formula, space group, case, theory, result
CdZn3Se2STe, Cm, -, DFT-HSE06, calculated minimum direct energy gap 1.802 eV; hole effective mass (harmonic mean over directions) 0.310 m₀
TaNiSi, F-43m, P = 10 GPa, DFT-r2SCAN, cell length a 5.546 Å; D_calc 10.43 g/cm^3; ⟨d_NN⟩ 2.401 Å; distance from tantalum to the closest atom in its first coordination shell 2.401 Å; first-shell Ta bond distance (max.) 2.401 Å; volume change -4.402 %